formula, symmetry, system, functional, remark, result
MgAg2GeS4, I-4, "(100) surface, slab thickness = 14.1 Å", vdW-DF3-opt2, -, ionization energy 6.23 eV
CaZrF6, Cmme, "neutral Ca-on-Zr antisite, 32-atom cell", BEEF-vdW, doubtful: the cell's symmetry or starting geometry may have kept it from a lower structure, calculated maximum gap around the Fermi energy 6.112 eV; calculated energy of the lowest unoccupied state relative to the highest occupied state 0.000 eV
FeCo3Ga2, P4/mmm, "(101) surface, slab thickness = 5.4 Å", HSE, -, calculated Eg 0.00 eV
orthorhombic platinum monosilicide, -, "(110) surface, slab thickness = 6.1 Å", HISS, doubtful: it includes the strain energy of another functional's geometry, surface formation energy 1.70 J/m²